- 2H-MoSe2 in P63/mmc, I on Se's site: DD-RSH-CAM (remark: this method missed its lab check) maximum stable charge state 1 e
- wet-etch step in which aqueous NH2O⁻ breaks the Si-H bond of SiGe (modeled as the cluster SiH2(GeH3)-H), 3 additional explicit water molecules, 1 M etchant, associative mechanism: LC-ωPBE-D3(BJ)/SMD//B3LYP-D4 (remark: this method missed its lab check) Gibbs energy of activation at 25 °C taken as the largest increase from the reactants or any preceding minimum 74.5 kJ mol⁻¹, log10(k_Eyring/s⁻¹) per bond at 25 °C with 1 mol/L etchant -0.3
- wurtzite ZnO in P63mc, Pb on Zn's site, charge +1, spin 1/2, about C3v symmetry, nucleus: Zn with 4 O at 1.95 to 2.01 Å, 3.31 Å from the atom with the most spin, mean of 3 alike: PBEsol on HSE06 geometries (remark: the isotropic part lacks core polarization) ⁶⁷Zn Fermi contact parameter a -2.63 MHz, Zn-67 anisotropic HFCC A_dip (A∥ = A_iso + 2A_dip) 0.49 MHz
- reactant complex of the gas-phase oxidative addition Ru(acac)2(CO) + CH3OH → RuH(CH3O)(acac)2(CO), singlet; acac: acetylacetonate: ωB97M-V//ωB97X-D3(BJ) (remark: not checked against measurements) enthalpy at 298 K with respect to the infinitely separated reactants -89.7 kJ mol⁻¹
- Zr(C2H5)Cl3 adsorbed on Al-terminated D023-ZrAl3(110): optB88-vdW//rev-vdW-DF2 (remark: the same calculation in rev-vdW-DF2 missed its lab check) reaction energy to form it from solid zirconium and gaseous CH4, HCl and H2 -5.37 eV
- H2S-covered zinc-blende ZnS(110) (one molecule per topmost Zn, degree of dissociation into SH and H equal to 1/3), band of the scissor of SH2 bonded to Zn (2 modes per cell) at the reacting site after the step S-H* + HfCl4 → S-HfCl3* + HCl, slab model with a cell area of 1.2 nm²: r2SCAN+rVV10 (remark: not checked against measurements; the product may have lower forms) IR band intensity per simulation cell (electric field along the surface normal) 0.3 km/mol
- AlN (P63mc) at a doping level of 1.3×10²¹ cm⁻³ (2.78% substitution of Al by B), periodically repeated neutral dopants, lattice constants fixed at the undoped r2SCAN values, no SOC: HSE06 on r2SCAN geometries (remark: not checked against measurements) electron–dopant coupling strength (RMS matrix element × cell volume, Δk = 0.63 Å⁻¹, 0.80 eV from the CB edge) 38 eV Å³
- GaP (gallium phosphide), vacancy-Mg pair (VP–MgGa), spin-1/2 center with charge -3, near-Cs symmetry: r2SCAN on HSE06 geometries total spin-up minus spin-down population of the Ga atoms 0.54 electrons, total spin-up minus spin-down population of the Mg atoms 0.06 electrons, total spin-up minus spin-down population of the P atoms 0.40 electrons
- diffusion of the interstitial O along the coincidence interface of NiAl(110) with Ru(0001), CSL-type match of 8:15 surface cells, in-plane rotation 30°, Ru strain -0.2% and -2.2%: r2SCAN meta-GGA (remark: this method missed its lab check; an idealized interface) Em along [001] 0.72 eV, Em along [1-10] 0.57 eV, migration barrier along the easiest direction, referenced to bulk 0.51 eV, migration barrier in the easiest direction minus the bulk's, plus the segregation energy -0.21 eV
- α-Al2O3(0001) bearing 15.3 bridging OH per nm² (hydroxylated), reaction O-H* + O-Ge(OH)3* → (O)2Ge(OH)2* + H2O (condensation; following O-H* + GeCl4 → O-GeCl3* + HCl and then O-GeCl3* + H2O → O-GeCl2(OH)* + HCl and then O-GeCl2(OH)* + H2O → O-GeCl(OH)2* + HCl and then O-GeCl(OH)2* + H2O → O-Ge(OH)3* + HCl; the grafted Ge is bonded to one O and two OH of the surface), computational cell spanning 1.37 nm^2: HSE06-D3(BJ)//r2SCAN+rVV10 calculated thin-slab band gap with surface states for the starting surface 5.90 eV, E_HOMO − E_vac of the slab before the reaction step -6.83 eV, E_LUMO of the slab vs. vacuum (before the step) -0.93 eV, calculated final-state band gap Eg of the thin slab (with surface states, without any gas-phase product) 5.82 eV, E_HOMO − E_vac of the slab after the reaction step with any gaseous product removed -6.84 eV, slab LUMO energy relative to vacuum after the reaction step (any gaseous product removed) -1.02 eV
- NH2-, OH- and NH-terminated amorphous Si2N2O (1.7, 3.4 and 3.4 per nm², respectively), B atom (bonded to 3 Cl, and to O of the surface) of intact adsorbed BCl3, at a coverage of 0.85/nm²: PBEsol ΔSCF on r2SCAN+rVV10 geometries (remark: not checked against measurements; one small patch, and a learned potential made the glass; the surface is metastable, as it has a lower form; a bond of the surface opens) B 1s core-level shift with respect to B bound to 3 Cl atoms in gaseous BCl3 -2.81 eV
- the aqueous cleavage of the Si-O bond of Si(OSiH3)(CH3)2-OSiH3 (a cluster model of a low-k organosilicate) by F⁻, 3 further explicit waters, etchant at 1 mol/L, associative path: ωB97M-V/SMD//B3LYP-D4 (remark: this method missed its lab check; no saddle was found, so a constrained structure stands in for it; in ωB97M-V/SMD it lies below a neighboring minimum, so is no barrier from that side) G_rel of the 1st TS (forming Si–F bond, 25 °C, zero at separated reactants) 58.5 kJ mol⁻¹